| Crystal | Symmetry | Theory | Result |
|---|---|---|---|
| Sn2ZrS4Se2 | P3m1 | rVV10 | frequency of the lowest Γ-point optical mode (negative values denote imaginary frequencies) 22.96 cm^-1 |
| V3S2Se3Te | Cm | optPBE-vdW | density of states within about 0.4 eV of the Fermi energy 0.509 states/eV per atom; spin polarization near the Fermi level -29.84 %; max. atomic spin moment ms 0.827 μ_B |
| GaVO₄ | No. 88 | GGA-PBEsol | C33 16.93 GPa; C44 23.15 GPa; Poisson's ratio (Voigt–Reuss–Hill average) 0.256; polycrystalline longitudinal sound velocity 4.391 km s⁻¹; transverse elastic wave velocity in the polycrystal 2.516 km s⁻¹; elastic Debye temperature θD 360.7 K |
| TaSbV2O10 | Amm2 | HSE | calculated min. direct gap 3.298 eV |